Crystal; Space group; Functional; Remark; Result
orthorhombic InAl3O4; Amm2; HISS; -; "m_h* (harmonic average over directions) 0.948 m_e; largest normal-mode wavenumber at the simulation cell's Brillouin-zone center 749.4 cm-1"
trigonal Al2Zn2Se3Te2; P-3m1; r2SCAN+D3(BJ); doubtful: two programs disagree under rVV10; m_h* (harmonic average over directions) 0.630 m_e
rhombohedral potassium metaarsenate (KAsO3); R-3; DFT (r2SCAN); doubtful; m_h* (harmonic average over directions) 3.956 m_e
orthorhombic Mg2Sr2SeS3; Pmm2; DFT (LDA); -; m_h* (harmonic average over directions) 0.508 m_e
triclinic AlTlZnSe3Te; P1; WC; -; m_h* (harmonic average over directions) 0.172 m_e
LiAgTaNbO6; R3; DFT (LDA); doubtful; m_h* (harmonic average over directions) 1.913 m_e
LiSr2AgO4; P4/mmm; r2SCAN+rVV10; doubtful; m_h* (harmonic average over directions) 1.681 m_e
tetragonal AlNa2F5; P4/mmm; sX-LDA; doubtful; m_h* (harmonic average over directions) 2.771 m_e